Simulation summary

C15 YNi<sub>2</sub>, (3 1 1) facet, terminated by a half layer of Ni over Y by DFT-r2SCAN → surface energy 1.62 J/m2
Ru<sub>2</sub>O<sub>5</sub> in C2/c, (0 0 1) facet, terminated by O over O and Ru by DFT-r2SCAN → surface energy 1.38 J/m2
CeBS<sub>3</sub> (cerium thioborate) in Pna2<sub>1</sub>, (0 1 0) facet, terminated by S over S by DFT-r2SCAN → surface energy 0.56 J/m2
NiTi<sub>3</sub>S<sub>6</sub> in R-3, (0001) facet, terminated by a half layer of Ni over 3 S by DFT-r2SCAN → surface energy 0.39 J/m2
Hf<sub>2</sub>GaC in R-3m, (10-11) facet, terminated by a half layer of Ga over Hf by DFT-r2SCAN → surface energy 2.30 J/m2
BiTeS in C2/m, (1 0 -1) facet, terminated by a half layer of S over Bi by r2SCAN+rVV10 → surface energy 0.40 J/m2
wurtzite BeTe in P63mc, (10-10) surface, ending in BeTe over BeTe by DFT-r2SCAN → surface energy 0.40 J/m2
Ti<sub>6</sub>CN<sub>2</sub> in P4<sub>2</sub>/mnm, (1 0 0) facet, terminated by 3 Ti over CN<sub>2</sub> by DFT-r2SCAN → surface energy 3.00 J/m2
triclinic CaNiO₇P₂ in P1̄, No. 2, (101) slab, top layer O, then Ni by r2SCAN+U → surface energy 0.49 J/m2
CaY<sub>4</sub>Ag<sub>5</sub> in P4/mmm, (0 0 1) facet, terminated by a half layer of Ca over Ag by DFT-r2SCAN → surface energy 1.00 J/m2
hexagonal GeSb2Te4 in R-3m, (10-14) surface, ending in half a plane of Ge over Te by r2SCAN+rVV10 → surface energy 0.37 J/m2
Ti<sub>5</sub>Te<sub>4</sub> in I4/m, (1 1 0) facet, terminated by Te over Ti by DFT-r2SCAN → surface energy 0.31 J/m2
PdAuF<sub>5</sub> in P-1, (0 1 -1) facet, terminated by F over F and PdAuF by DFT-r2SCAN → surface energy 0.37 J/m2
tetragonal CeGa₂Pd₂ in P4/nmm, No. 129, (100) slab, top layer CeGa2Pd2, then CeGa2Pd2 by DFT-r2SCAN → surface energy 1.14 J/m2
AlB2-type MgB2 in P6/mmm, (10-10) surface, ending in half a plane of Mg over B by DFT-r2SCAN → surface energy 2.49 J/m2
spurrite (Ca<sub>5</sub>Si<sub>2</sub>O<sub>8</sub>(CO<sub>3</sub>)), (1 0 -1) facet, terminated by 2 Ca over CaO<sub>2</sub> by DFT-r2SCAN → surface energy 0.98 J/m2
CaZrO<sub>3</sub> (calcium zirconate) in R-3, (01-12) facet, terminated by O over O and Ca by DFT-r2SCAN → surface energy 1.18 J/m2
Ti6O in P-31c, (10-10) surface, ending in Ti4O over 4 Ti by DFT-r2SCAN → surface energy 2.28 J/m2
Sc4TeS2 in Cmcm, (130) surface, ending in Te over Sc by DFT-r2SCAN → surface energy 0.70 J/m2
Ba<sub>2</sub>YGaTe<sub>5</sub> in Cmc2<sub>1</sub>, (0 1 0) facet, terminated by a half layer of Te over Te by r2SCAN+rVV10 → surface energy 0.46 J/m2
cristobalite-like germanium diselenide in I-42d, (1 1 0) facet, terminated by a half layer of GeSe<sub>2</sub> over GeSe<sub>2</sub> by r2SCAN+rVV10 → surface energy 0.48 J/m2
BaCoP2O7 in P-1, (010) surface, ending in CoO2 over O by r2SCAN+U → surface energy 0.40 J/m2
K<sub>2</sub>PdCl<sub>4</sub> (potassium tetrachloropalladate(II)) in P4/mmm, (1 0 0) facet, terminated by a half layer of K over 2 Cl by r2SCAN+rVV10 → surface energy 0.27 J/m2
Ca<sub>2</sub>YW<sub>2</sub>O<sub>8</sub>(AsO<sub>4</sub>) in I4<sub>1</sub>/a, (1 1 6) facet, terminated by O over O, O and O by DFT-r2SCAN → surface energy 0.86 J/m2
Mn<sub>3</sub>InC in Pm-3m, (1 1 0) facet, terminated by a half layer of Mn over MnInC by DFT-r2SCAN → surface energy 1.67 J/m2
BiPdSe in P2<sub>1</sub>3, (1 1 0) facet, terminated by Se over Pd by DFT-r2SCAN → surface energy 0.71 J/m2
BaUTiO6 in P21/c, (100) surface, ending in Ba over O by DFT-r2SCAN → surface energy 0.61 J/m2
ZnC2O4 in P21/c, (001) surface, ending in O over O and C by DFT-r2SCAN → surface energy 0.24 J/m2
Bi<sub>3</sub>SbSe<sub>3</sub> in P2<sub>1</sub>/m, (1 0 -1) facet, terminated by Bi over Sb by r2SCAN+rVV10 → surface energy 0.26 J/m2
BaRh<sub>2</sub>In<sub>5</sub> in Immm, (0 1 1) facet, terminated by a half layer of Ba over In by DFT-r2SCAN → surface energy 0.88 J/m2
Ca2MnVO6 in P21/m, (12-1) surface, ending in half a plane of O over half a plane of O and O by r2SCAN+U → surface energy 0.88 J/m2
Ba<sub>2</sub>MgAl<sub>2</sub>As<sub>4</sub> in C2/m, (0 0 1) facet, terminated by Ba over As by r2SCAN+rVV10 (remark: The ionisation energy lies outside the usual range, so it may be wrong) → surface energy 0.82 J/m2